First-principles data

## cubic Sr3Pt4Al4 (I-43m)
r²SCAN results
ε″ (interband, 0.5 eV): 65
ε″ (interband, 0.75 eV): 47
ε″ (interband, 1 eV): 27
ε″ (interband, 1.25 eV): 21
ε″ (interband, 1.5 eV): 16
ε″ (interband, 2 eV): 24

## tetragonal NiCu2Au (P4/mmm)
r²SCAN results
ε″ (interband, 3 eV): 8.5
ε″ (interband, 5 eV): 6.0